Simulation summary

Compound & Symmetry & Case & Theory & net spin magnetisation per cell [Bohr magnetons] & Maximum local spin moment [Bohr magnetons] \\
\hline
wolframite-type ScTaO4 & P2/c & Te substituting for Sc, 1 in 8 & AM05 & 0.998 & 0.391 \\